Computed values

crystal  space group  system  functional  remark  result
Ni3Si  Pm-3m  dissolved Ti, rich limits set by the pure elements or spontaneous vacancies, ignoring other compounds  DFT-r2SCAN  this method missed its lab check; this route is in doubt  equilibrium activation energy of diffusion by Ni vacancies, from its most stable site (Ni-rich) 4.05 eV; equilibrium activation energy of diffusion by Ni vacancies, from its most stable site (Si-rich) 1.96 eV
cristobalite-like GeSe2  I-42d  Cu on Ge's site  G₀W₀@r2SCAN + r2SCAN+rVV10 relaxation energies  less sure for a partly filled d or f shell; a charge may not be stable; not converged with the cell's size; not checked against measurements  transition level above valence band (+2/0) 0.39 eV
magnesium- and tungsten-codoped wurtzite GaN, with 12.5% and 4.17% of cation sites occupied, respectively  -  stress-free, one quasi-random Ga40Mg6W2N48 cell, lowest unconstrained path found for polarization reversal in 48 formula units  DFT-r2SCAN  not checked against measurements  switching barrier 96.2 meV per formula unit
Si vacancy plus 2 H atoms near the interface of HfSiO4 on an Si(001) substrate  -  3.1 Å into the Si from interface 1, the upper (001) face of Si against HfSiO4  DFT-r2SCAN  one site in one model; this method missed its lab check  Si-H bond length (charge state 0) 1.487 Å; harmonic Si-H stretch wavenumber (charge state 0) 2130 cm-1; anharmonic Si-H stretch wavenumber (charge state 0) 2043 cm-1; harmonic Si-D stretch wavenumber (charge state 0) 1533 cm-1; anharmonic Si-D stretch wavenumber (charge state 0) 1487 cm-1
a-In–Ga–Zn–O with cation ratio In:Ga:Zn = 1:1:4  -  O atom (neighbours Ga at 1.81 Å (which has 4 O), Zn at 1.95 Å (4 O), Zn at 1.95 Å (4 O)), defect-free, quenched sample 5  LAK ΔSCF on r2SCAN geometries  not checked against measurements; a learned potential made the glass  core-level O 1s binding-energy shift (relative to its element's mean in the defect-free film) -0.35 eV
hydroxylated wurtzite ZnO(10-10), with 3.0 terminal OH, 3.0 bridging OH and 3.0 H2O per nm²  -  reaction O-H* + AlMe2(OiPr) → O-AlMe(OiPr)* + CH4 (first ligand exchange), 1.34 nm² cell  r2SCAN+rVV10  not checked against measurements  adsorption energy before reaction (negative if bound) -2.22 eV; reaction energy (from the separated reactants to the separated products) -1.86 eV; reaction energy (from the separated reactants to the separated products, at the best site found) -3.50 eV; reaction energy (from the separated reactants to the adsorbed products, before desorption) -2.15 eV; desorption energy of the gaseous product 0.29 eV
a-In–Ga–Zn–O with cation ratio In:Ga:Zn = 1:1:2  -  Zn atom (neighbours O at 1.83, 1.90 and 1.92 Å; nearest metal Zn at 2.84 Å; 2.75 Å from the defect) at an O vacancy (charge +2; the missing O was bonded to 2 In and 2 Zn; nearest metals Zn at 1.8 Å, In at 2.3 Å, In at 2.3 Å, Zn at 2.8 Å and Ga at 3.3 Å)  DFT-r2SCAN  not checked against measurements; a learned potential made the glass; without the cell's charged background, about 0.2 eV higher per unit of positive charge; with the core hole its sign may differ  initial-state Zn 1s binding-energy shift (relative to its element's mean in the defect-free film) 1.07 eV; initial-state Zn 1s binding-energy shift (relative to the same atom without the defect) 1.67 eV
isolated Cr adatom on single-layer WSe2  -  -  transition-state theory on PBEsol with r2SCAN+rVV10's prefactor  the same calculation in r2SCAN+rVV10 missed its lab check on barriers; a closer site of lower spin may have been missed  rate per path of hopping in the easiest direction (25 °C) 5.3e+08 s⁻¹; rate per path of hopping in the easiest direction (100 °C) 3.1e+09 s⁻¹; rate per path of hopping in the easiest direction (250 °C) 2.4e+10 s⁻¹; rate per path of hopping in the easiest direction (400 °C) 7.3e+10 s⁻¹
Ta2N  P-31m  P migration by the interstitial mechanism, at rest P takes a site of N and pushes that atom out, in the fastest direction, within the (001) plane, under 1 bar each of PH3 and H2, as if the solution stayed dilute and no compound formed  PBEsol + harmonic transition-state theory on rescaled r2SCAN geometries and vibrations  not checked against measurements; the lowest interstitial has a host atom off its site, which may take a high barrier to reach; in the undisturbed crystal it would dissolve less, bind to vacancies more strongly and perhaps move faster; one saddle of the network is mostly a move of host atoms, with an assumed prefactor; reaching this path from the most stable site may cost more  log10 of the permeability in atoms/(m s) (100 °C) -41.7; log10 of the permeability in atoms/(m s) (400 °C) -13.1; log10 of the permeability in atoms/(m s) (800 °C) 0.3
ScAl7N8  Cm  Ce on Al's site, an ordered alloy, on the 2a site with 4 N neighbours at a mean 1.91 Å  r2SCAN with HSE06 band edges  such peaks were too low in GaN; not checked against measurements  emission peak if radiative (hole capture at charge 0) 2.23 eV
Si3H8* → SiH3SiH2SiH2* + H* on the Si-terminated Mo3Si(110) surface with 3.0 CO/nm² preadsorbed  -  1.35 nm² cell  rev-vdW-DF2  not checked against measurements; it may split as it lands  reaction energy (each species adsorbed separately) 0.01 eV
H/Si0.5Ge0.5(100)-(2×1) at a coverage of one H on each dimer atom  -  etch step (*Si)SiH3 + *Ge-H → *Si-*Ge + SiH4(g) (SiH4 leaving, with a neighbour's H; once the site has reacted with 2 H2), at the Si that starts bonded to H at 1.48, H at 1.49, H at 1.49 and Si at 2.35 Å, whose 2.35 Å bond breaks, 1.22 nm² cell  r2SCAN+rVV10  one random arrangement of the alloy  Si-H distance at the transition state (a bond that the reaction forms) 1.56 Å; Ge-H distance at the transition state (a bond that the reaction breaks) 2.13 Å; Si-Si distance at the transition state (a bond that the reaction breaks) 3.27 Å; lower bound on the transition state's imaginary frequency 246 cm-1